First-principles data

Calculations on TiSi2O6 [C2] (-1.5% biaxial strain in the (001) plane) with r²SCAN+D3(BJ) yield an energy relative to the unstrained cell of 1.354 meV/atom and a mean in-plane stress, positive in tension of -1.035 GPa. With GW (G₀W₀@PBEsol), we obtain for Al2CS [R3m] a computed band gap of 1.63 eV. With MACE-MPA-0 (machine-learned potential), we obtain for tantalum niobium vanadium oxide (Ta2NbVO10) [Pm] a volume of 13.9 Å³ per atom. Calculations on intermetallic Cu4AuAgSn4 [Pm] with vdW-DF-cx (remark: doubtful: it includes the strain energy of another functional's geometry) yield an energy of formation of 0.02 eV per atom.